Computed values

Compound & Symmetry & System & Functional & Result \\
\hline
Mg2Si & Pnma & at 4 GPa & DFT (r2SCAN) & longest distance from Si to its first shell of neighbours 2.997 Å; change in volume -5.718 % \\
iron monosilicide & P2$_1$/c, #14 & +1.6% uniaxial strain along [100] & DFT (r2SCAN) & longest distance from Si to its first shell of neighbours 2.768 Å; mean transverse strain -0.451 % \\